First-principles data

NiCoZr2Sb2(110) (I-42d), 8.5 Å film
functional: hybrid DFT (HSE06)
remark: doubtful: it includes the strain energy of another functional's geometry
surface energy: 1.47 J/m²

CuAu2Ta(110) (P4/mmm), 6.2 Å film
functional: EAM (force field)
surface energy: 1.17 J/m²

Zn3Pd(111) (Pm-3m), 6.6 Å film
functional: DFT (r2SCAN)
surface energy: 1.04 J/m²

Al4CuNi2Pt(110) (P4mm), 4.1 Å film
functional: r²SCAN+rVV10
surface energy: 1.68 J/m²

YGeBi (Cmcm), (001) surface, 12.4 Å film
functional: vdW-DF-cx
remark: doubtful: it includes the strain energy of another functional's geometry
surface energy: 0.87 J/m²

Bi2ZnO4(010) (C2/m), 8.5 Å film
functional: hybrid DFT (HSE06)
surface energy: 0.55 J/m²

Ti2Si(100) (I4/mcm), 9.1 Å film
functional: PET-MAD-S 1.6 (machine-learned potential)
surface energy: 2.88 J/m²

La2AuAl6Ge4 (R-3m), (10-11) surface, 7.3 Å film
functional: DFT-PBEsol
surface energy: 1.10 J/m²

SnS(001) (P2_12_12_1), 13.9 Å film
functional: WC
remark: doubtful: it includes the strain energy of another functional's geometry
surface energy: 0.29 J/m²

CuZrSi2(100) (P4/nmm), 7.4 Å film
functional: DFT (LDA)
remark: doubtful: it includes the strain energy of another functional's geometry
surface energy: 2.20 J/m²

Al3NiCa3Si2(10-10) (P-62m), 11.8 Å film
functional: PET-OMat-S (machine-learned potential)
surface energy: 0.99 J/m²

Mg5PdAg4 (P4/mmm), (101) surface, 12.7 Å film
functional: r²SCAN+SOC
remark: doubtful: it includes the strain energy of another functional's geometry
surface energy: 1.17 J/m²

AcHO2(100) (P2_1/m), 13.0 Å film
functional: hybrid DFT (HSE06)
surface energy: 0.47 J/m²

Bi2AgO3F(010) (P2_1/m), 3.5 Å film
functional: DFT (r2SCAN)
surface energy: 0.32 J/m²

Cu2RbFrTe2(010) (Cm), 4.3 Å film
functional: hybrid DFT (HSE06)
surface energy: 0.34 J/m²

MgPtPd4 (Cmmm), (010) surface, 17.4 Å film
functional: hybrid DFT (HSE06)
remark: doubtful: it includes the strain energy of another functional's geometry
surface energy: 1.45 J/m²

Al3AgNi2(11-20) (P3m1), 6.9 Å film
functional: PET-OMat-S (machine-learned potential)
surface energy: 1.24 J/m²

Hf2MgO5(001) (Cmcm), 5.2 Å film
functional: optB88-vdW
remark: doubtful: it includes the strain energy of another functional's geometry
surface energy: 1.94 J/m²

Ag4TiSc(101) (P4/mmm), 12.8 Å film
functional: SevenNet-l3i5 (machine-learned potential)
surface energy: 1.20 J/m²

Co2Cu2In3Sb3(11-20) (P3m1), 6.2 Å film
functional: DFT-PBEsol
surface energy: 0.86 J/m²

CuAg2Mg(100) (I-4m2), 3.9 Å film
functional: DFT-PBEsol
surface energy: 1.15 J/m²

MgNi3 (P63/mmc), (0001) surface, 6.2 Å film
functional: hybrid DFT (HSE06)
remark: doubtful: it includes the strain energy of another functional's geometry
surface energy: 1.23 J/m²

Ga3Al2PSb4 (R3m), (11-20) surface, 8.5 Å film
functional: r²SCAN+SOC
remark: doubtful: it includes the strain energy of another functional's geometry
surface energy: 0.55 J/m²

Ni4Co4Fe(001) (I4/mmm), 5.2 Å film
functional: r²SCAN+rVV10
remark: doubtful: it includes the strain energy of another functional's geometry
surface energy: 2.85 J/m²

PdRh2La2(100) (P4/mbm), 11.0 Å film
functional: hybrid DFT (HSE06)
remark: doubtful: it includes the strain energy of another functional's geometry
surface energy: 1.01 J/m²

MgYPd (Pnma), (001) surface, 17.1 Å film
functional: DFT-PBEsol
surface energy: 1.26 J/m²

CuScSrTe3(110) (Cmcm), 8.0 Å film
functional: r²SCAN+rVV10
surface energy: 0.66 J/m²

Al5Ni4Ta(110) (P4/mmm), 4.0 Å film
functional: DFT (r2SCAN)
surface energy: 1.90 J/m²

PtRhRu2(110) (P4mm), 7.6 Å film
functional: DFT (r2SCAN)
surface energy: 2.76 J/m²

Pt3Rb2S4(110) (Fmmm), 11.0 Å film
functional: r²SCAN+rVV10
surface energy: 1.08 J/m²

La4As2TeS(110) (Imma), 12.2 Å film
functional: PET-OMAD-S (machine-learned potential)
surface energy: 0.48 J/m²

PuSrO4(11-20) (R-3m), 3.9 Å film
functional: hybrid DFT (HSE06)
remark: doubtful: it includes the strain energy of another functional's geometry
surface energy: 0.32 J/m²